{"formula": "CaPo", "sg": "F-43m", "xc": "r²SCAN+rVV10", "density [g/cm³]": 4.42, "energy above competing phases [meV/atom]": 320, "cohesive energy [eV/atom]": 3.64, "experimental value": "CaPo (halite type, Fm-3m): density 6.04 g/cm³"}
{"formula": "ZrGeAs", "sg": "P4/nmm", "xc": "r²SCAN+rVV10", "density [g/cm³]": 7.05, "energy above competing phases [meV/atom]": 52, "cohesive energy [eV/atom]": 5.22, "states at Fermi level [per eV per atom]": 0.30}
{"formula": "Cs2AuRhCl6", "sg": "P-3m1", "xc": "r²SCAN", "density [g/cm³]": 4.35, "energy above competing phases [meV/atom]": 111, "cohesive energy [eV/atom]": 3.09}
{"formula": "La2RhSi2", "sg": "C2/m", "xc": "r²SCAN", "density [g/cm³]": 6.32, "energy above competing phases [meV/atom]": 57, "cohesive energy [eV/atom]": 5.43, "states at Fermi level [per eV per atom]": 0.48}